DFT results

orthorhombic Ti<sub>3</sub>NiIr<sub>2</sub>Zn<sub>2</sub>Al in Amm2 by r2SCAN meta-GGA -> mean Bader basin volume (Ti) 9.8 Å³, mean Bader basin volume (Ni) 17.9 Å³, mean Bader basin volume (Ir) 23.8 Å³, mean Bader basin volume (Zn) 13.8 Å³, mean Bader basin volume (Al) 7.5 Å³
triclinic C<sub>16</sub>H<sub>11</sub>BrCl<sub>2</sub>O<sub>2</sub> in P-1 by r²SCAN+rVV10 -> mean electron mass 5.50 m_e
Na2AmF6 in P-1 by r2SCAN meta-GGA -> magnetisation 0.52 T
monoclinic CaPb<sub>2</sub>IrO<sub>6</sub> in P2<sub>1</sub>/c by r2SCAN meta-GGA -> net moment 0.0 μB/atom
CaMnZr2N4 in Cmcm by r2SCAN meta-GGA -> mean Bader basin volume (Ca) 12.5 Å³, mean Bader basin volume (Mn) 9.7 Å³, mean Bader basin volume (Zr) 11.0 Å³, mean Bader basin volume (N) 14.6 Å³
C2H5AgN2O5 in P21/c, No. 14 by r²SCAN+rVV10 -> nearest neighbours (N–H) 1.03 Å, nearest neighbours (C–H) 1.09 Å, nearest neighbours (O–N) 1.25 Å, nearest neighbours (C–O) 1.26 Å, nearest neighbours (Ag–O) 2.23 Å
Ti4SnSe8 in R-3m by r2SCAN meta-GGA -> electrons per atom (filled shells, Ti 3d) 2.7, band centre from the Fermi level (filled shells, Ti 3d) -2.95 eV, electrons per atom (filled shells, Sn 5s) 1.8, band centre from the Fermi level (filled shells, Sn 5s) -6.53 eV, electrons per atom (filled shells, Sn 5p) 1.6, electrons per atom (filled shells, Se 4p) 4.6
monoclinic Y<sub>4</sub>GeSbTe<sub>2</sub> in P2/m by r²SCAN+rVV10 -> interband ε2 (0.5 eV) 2.0, interband ε2 (0.75 eV) 0.39, interband ε2 (1 eV) 0.29, interband ε2 (1.25 eV) 2.7, interband ε2 (1.5 eV) 7.0, interband ε2 (2 eV) 10